First-principles data

Compound, Symmetry, System, Theory, Calculated smallest direct gap [eV]
Zn₄S₃Se, P3m1, -, r2SCAN0+SOC, 3.643
Rb2AsOF5, I4mm, "+1% biaxial strain in the (110) plane, other dimensions held", DFT-HSE06, 5.466